Calculated properties

With HSE06 on r2SCAN geometries, we obtain for an In atom (with a share of the trapped electrons; neighbours O at 2.10, 2.11, 2.23 and 2.25 Å; nearest metal In at 2.88 Å; 2.35 Å from the defect) at an O vacancy with one H 2.5 Å away (charge -1; as H on metal; the missing O was bonded to 3 In; the metals nearest to the vacant site are In at 1.9 Å, In at 2.2 Å, In at 2.4 Å, In at 2.5 Å and Ga at 3.6 Å) in amorphous indium gallium zinc oxide with an atomic ratio of In:Ga:Zn = 5:1:6 (remark: such values missed their lab check, which had only other elements; a learned potential made the glass; it may ionize in a larger cell; metals trap two of the electrons, and in HSE06 such forms are almost never as stable as charge +1; includes a lasting rearrangement of the glass) a quadrupole coupling C_Q of ¹¹⁵In of 281 MHz and a field-gradient asymmetry η of 0.43.

Calculations on an In atom (bonded to 5 O; 3.69 Å from the defect) (the lower in coupling of 2 such) at an O vacancy with one H 3.9 Å away (charge -1; as H on metal; the missing O was bonded to 1 In and 3 Zn; the metals nearest to the vacant site are Zn at 1.5 Å, Zn at 1.7 Å, Zn at 1.8 Å, Zn at 2.6 Å and Zn at 2.9 Å) in indium zinc oxide (amorphous, 1 In per 3 Zn) with LAK on r2SCAN geometries (remark: such values missed their lab check, which had only other elements; a learned potential made the glass; metals trap two of the electrons, and in HSE06 such forms are almost never as stable as charge +1) yield a quadrupole coupling C_Q of ¹¹⁵In of -287 MHz.

Calculations on an In atom (bonded to 5 O and 1 H; to 6 O without the defect; 1.97 Å from the defect) at an O vacancy holding one H (charge -1; as H on metal; the missing O was bonded to 3 In and 1 Zn; nearest metals In at 2.0 Å, In at 2.1 Å, Zn at 2.4 Å, Zn at 3.2 Å and Zn at 3.2 Å) in amorphous indium gallium zinc oxide with an atomic ratio of In:Ga:Zn = 2:1:3 with LAK on r2SCAN geometries (remark: such values missed their lab check, which had only other elements; a learned potential made the glass; it may ionize in a larger cell; metals trap two of the electrons, and in HSE06 such forms are almost never as stable as charge +1; includes a lasting rearrangement of the glass) yield a quadrupole coupling C_Q of ¹¹⁵In of 110 MHz.

Calculations on an In atom (bonded to 5 O; to 6 O without the defect; 2.21 Å from the defect) at an O vacancy (charge +2; the missing O was bonded to 1 In and 2 Ga; nearest metals In at 2.2 Å, Ga at 2.4 Å, Ga at 3.2 Å, In at 3.7 Å and Ga at 3.8 Å) in amorphous In-Ga-Zn oxide (In:Ga:Zn = 3:2:1) with r2SCAN meta-GGA (remark: such values missed their lab check, which had only other elements; a learned potential made the glass) yield a quadrupole coupling C_Q of ¹¹⁵In of 332 MHz and a field-gradient asymmetry η of 0.63.

With LAK on r2SCAN geometries, we obtain for an In atom (bonded to 6 O; 3.82 Å from the defect) at interstitial H (charge +1; as a hydroxyl; nearest metals In at 2.5 Å, In at 2.7 Å, Ga at 2.7 Å, In at 2.7 Å and In at 2.9 Å) in indium gallium oxide (amorphous, 2 In per 1 Ga) (remark: such values missed their lab check, which had only other elements; a learned potential made the glass) a quadrupole coupling C_Q of ¹¹⁵In of 142 MHz.

Calculations on an In atom (bonded to 6 O; to 5 O without the defect; 3.82 Å from the defect) at an O vacancy (charge 0; the missing O was bonded to 2 In and 1 Ga; nearest metals In at 1.7 Å, Ga at 1.8 Å, In at 2.6 Å, Zn at 3.7 Å and Ga at 3.8 Å) in amorphous indium gallium zinc oxide with an atomic ratio of In:Ga:Zn = 10:1:1 with r2SCAN meta-GGA (remark: such values missed their lab check, which had only other elements; a learned potential made the glass) yield a quadrupole coupling C_Q of ¹¹⁵In of 310 MHz and a field-gradient asymmetry η of 0.03.

Calculations on an In atom (bonded to 5 O; 3.76 Å from the defect) at interstitial H (charge +1; as a hydroxyl; nearest metals In at 2.4 Å, In at 2.4 Å, Ga at 2.4 Å, Zn at 2.6 Å and Zn at 3.2 Å) in amorphous In-Ga-Zn oxide (In:Ga:Zn = 3:1:2) with HSE06 on r2SCAN geometries (remark: such values missed their lab check, which had only other elements; a learned potential made the glass) yield a quadrupole coupling C_Q of ¹¹⁵In of 118 MHz.

Calculations on an In atom (bonded to 6 O; 2.67 Å from the defect) at interstitial H (charge +1; as a hydroxyl; nearest metals Ga at 2.5 Å, In at 2.7 Å, In at 3.0 Å, Zn at 3.0 Å and Ga at 3.1 Å) in amorphous indium gallium zinc oxide with an atomic ratio of In:Ga:Zn = 1:2:1 with r2SCAN meta-GGA (remark: such values missed their lab check, which had only other elements; a learned potential made the glass) yield a quadrupole coupling C_Q of ¹¹⁵In of 93 MHz and a field-gradient asymmetry η of 0.28.

With r2SCAN with semicore states, we obtain for an In atom (bonded to 6 O at 2.11 to 2.29 Å) in amorphous indium gallium zinc oxide with an atomic ratio of In:Ga:Zn = 4:1:1 (quenched, defect-free, sample ID 6) (remark: such values missed their lab check, which had only other elements; a learned potential made the glass) a quadrupole coupling C_Q of ¹¹⁵In of 128 MHz.

Calculations on an In atom (bonded to 6 O; 3.94 Å from the defect) at two interstitial H from a split H2 (charge 0; as one H on metal and a hydroxyl; the metals nearest to either H are In at 1.9 Å, In at 2.4 Å, Ga at 2.4 Å, In at 2.5 Å and In at 2.9 Å) in indium gallium oxide (amorphous, 3 In per 1 Ga) with HSE06 on r2SCAN geometries (remark: such values missed their lab check, which had only other elements; a learned potential made the glass) yield a quadrupole coupling C_Q of ¹¹⁵In of 215 MHz.

Calculations on an In atom (bonded to 5 O; to 6 O without the defect; 2.54 Å from the defect) at an O vacancy with one H 4.0 Å away (charge -1; as H on metal; the missing O was bonded to 2 In and 1 Ga; the metals nearest to the vacant site are Zn at 1.7 Å, In at 2.0 Å, In at 2.5 Å, Zn at 3.0 Å and Ga at 3.5 Å) in InGaZnO4 quenched into the amorphous state at 270 K ps⁻¹ with LAK on r2SCAN geometries (remark: such values missed their lab check, which had only other elements; a learned potential made the glass; it may ionize in a larger cell; metals trap two of the electrons, and in HSE06 such forms are almost never as stable as charge +1) yield a quadrupole coupling C_Q of ¹¹⁵In of 205 MHz.

With r2SCAN with semicore states, we obtain for an In atom (bonded to 5 O at 2.13 to 2.20 Å) in amorphous In-Ga oxide (In:Ga = 1:5) (defect-free, quenched sample 8) (remark: such values missed their lab check, which had only other elements; a learned potential made the glass) a quadrupole coupling C_Q of ¹¹⁵In of 260 MHz.

Calculations on an In atom (bonded to 5 O; 3.30 Å from the defect) at an O vacancy (charge 0; the missing O was bonded to 1 In, 1 Ga and 1 Zn; nearest metals Ga at 1.6 Å, In at 1.6 Å, Zn at 2.0 Å, In at 3.3 Å and Zn at 3.4 Å) in amorphous In-Ga-Zn oxide (In:Ga:Zn = 2:1:2) with r2SCAN meta-GGA (remark: such values missed their lab check, which had only other elements; a learned potential made the glass) yield a quadrupole coupling C_Q of ¹¹⁵In of -208 MHz and a field-gradient asymmetry η of 0.54.

With LAK on r2SCAN geometries, we obtain for an In atom (bonded to 5 O; 3.92 Å from the defect) at an O vacancy holding two H (charge +2; as one H on metal and a hydroxyl; the missing O was bonded to 1 In and 2 Ga; nearest metals Ga at 1.9 Å, Ga at 2.2 Å, In at 2.8 Å, In at 3.4 Å and In at 3.5 Å) in amorphous indium gallium zinc oxide with an atomic ratio of In:Ga:Zn = 3:1:1 (remark: such values missed their lab check, which had only other elements; a learned potential made the glass; the sign means little, as η is near 1) a quadrupole coupling C_Q of ¹¹⁵In of 230 MHz.

Calculations on an In atom (bonded to 5 O; 2.70 Å from the defect) at interstitial H (charge +1; as a hydroxyl; nearest metals In at 2.6 Å, In at 2.7 Å, In at 2.7 Å, Zn at 2.8 Å and In at 2.9 Å) in indium zinc oxide (amorphous, 2 In per 1 Zn) with r2SCAN meta-GGA (remark: such values missed their lab check, which had only other elements; a learned potential made the glass; includes a lasting rearrangement of the glass) yield a quadrupole coupling C_Q of ¹¹⁵In of -176 MHz and a field-gradient asymmetry η of 0.87.

Calculations on an In atom (bonded to 5 O at 2.03 to 2.32 Å) (the lower in coupling of 2 such) in indium gallium oxide (amorphous, 1 In per 1 Ga) (quenched, defect-free, sample ID 7) with r2SCAN with semicore states (remark: such values missed their lab check, which had only other elements; a learned potential made the glass) yield a quadrupole coupling C_Q of ¹¹⁵In of -152 MHz.

Calculations on an In atom (bonded to 6 O at 2.10 to 2.25 Å) in amorphous indium gallium zinc oxide with an atomic ratio of In:Ga:Zn = 1:4:1 (quenched, defect-free, sample ID 4) with r2SCAN with semicore states (remark: such values missed their lab check, which had only other elements; a learned potential made the glass) yield a quadrupole coupling C_Q of ¹¹⁵In of -68 MHz.

With HSE06 on r2SCAN geometries, we obtain for an In atom (bonded to 6 O; 3.89 Å from the defect) at interstitial H (charge -1; as H on metal; nearest metals In at 1.9 Å, In at 2.0 Å, Zn at 2.7 Å, In at 3.2 Å and In at 3.4 Å) in indium zinc oxide (amorphous, 5 In per 1 Zn) (remark: such values missed their lab check, which had only other elements; a learned potential made the glass; usually not the lowest form at this charge) a quadrupole coupling C_Q of ¹¹⁵In of 213 MHz.

Calculations on an In atom (bonded to 6 O; 3.81 Å from the defect) at interstitial H (charge +1; as a hydroxyl; nearest metals In at 2.4 Å, In at 2.7 Å, In at 2.8 Å, In at 2.9 Å and In at 3.7 Å) in amorphous In2O3 with r2SCAN meta-GGA (remark: such values missed their lab check, which had only other elements; a learned potential made the glass) yield a quadrupole coupling C_Q of ¹¹⁵In of 169 MHz and a field-gradient asymmetry η of 0.46.

Calculations on an In atom (bonded to 5 O; to 6 O without the defect; 2.57 Å from the defect) at an O vacancy (charge 0; the missing O was bonded to 3 In and 1 Zn; nearest metals Zn at 1.5 Å, In at 2.1 Å, In at 2.1 Å, In at 2.6 Å and In at 3.5 Å) in amorphous indium gallium zinc oxide with an atomic ratio of In:Ga:Zn = 2:1:1 with r2SCAN meta-GGA (remark: such values missed their lab check, which had only other elements; a learned potential made the glass; it may ionize in a larger cell; the sign means little, as η is near 1) yield a quadrupole coupling C_Q of ¹¹⁵In of 220 MHz and a field-gradient asymmetry η of 0.92.

Calculations on an In atom (bonded to 4 O; 3.97 Å from the defect) at an O vacancy (charge 0; the missing O was bonded to 2 In and 1 Ga; nearest metals Ga at 1.5 Å, In at 1.7 Å, In at 2.2 Å, Ga at 3.3 Å and Ga at 3.5 Å) in amorphous indium gallium zinc oxide with an atomic ratio of In:Ga:Zn = 1:1:2 with HSE06 on r2SCAN geometries (remark: such values missed their lab check, which had only other elements; a learned potential made the glass) yield a quadrupole coupling C_Q of ¹¹⁵In of 289 MHz.

With r2SCAN with semicore states, we obtain for an In atom (bonded to 6 O at 2.08 to 2.31 Å) in amorphous In-Zn oxide (In:Zn = 1:2) (defect-free, quenched sample 6) (remark: such values missed their lab check, which had only other elements; a learned potential made the glass) a quadrupole coupling C_Q of ¹¹⁵In of 198 MHz.

Calculations on an In atom (bonded to 6 O at 2.03 to 2.26 Å) in amorphous In-Ga-Zn oxide (In:Ga:Zn = 2:3:1) (defect-free, quenched sample 5) with r2SCAN with semicore states (remark: such values missed their lab check, which had only other elements; a learned potential made the glass) yield a quadrupole coupling C_Q of ¹¹⁵In of -228 MHz.